Hf₂TiGeO₈ (space group P2/m), neutral oxygen vacancy (next to 2 Hf and 1 Ti), 24-atom simulation cell, with respect to the elemental phases / GGA-PBEsol / defect formation energy 6.37 eV
rock-salt USb(001) slab, film thickness 15.2 Å / r²SCAN / density of states within about 0.2 eV of the Fermi level 1.150 states/eV per atom / spin polarisation near the Fermi level 86.43 % / largest spin moment on one atom 2.719 μB
YCuSi (space group P63/mmc), Zn substituting for Si, 1 in 8 / r²SCAN / substitution energy 1.44 eV
VCo4Ga3, (100) film, about 8 Å thick ({110} on the underlying cubic axes), with Ru for the outermost Co / r²SCAN / calculated band gap 0.00 eV
Bi₂O₂Se(001) slab (space group C2/c), film thickness 5.7 Å / HISS / calculated smallest direct gap 3.489 eV
V-Mo-Rh compound V₃Mo₂Rh (space group P4/mmm), (110) slab, film thickness 6.4 Å / HSE / work function 4.67 eV
Ir₄SeO₇ (space group R-3), dopants on nearby sites / PET-OMat-S (machine-learned potential) / interaction energy of the pair (negative for attraction) -1.246 eV
RhPtGe₂ (rhodium platinum germanide) (space group Pmn2₁), (010) slab, film thickness 16.6 Å / LDA / work function 5.00 eV
LaRh6Ge3As (space group P-6m2) / rVV10 / density of states within about 0.4 eV of the Fermi level 0.407 states/eV per atom
barite-type TlO₄Cl(001) slab, film thickness 11.2 Å / HSE / calculated band gap 6.29 eV
Ti₉VSi₆ (titanium vanadium silicide) (space group P312), neutral native vanadium interstitial, 32-atom simulation cell / HSE / density of states within about 0.4 eV of the Fermi level 0.423 states/eV per atom
BaBePH(11-20) slab (space group P3m1), film thickness 9.9 Å / HSE / calculated smallest direct gap 2.312 eV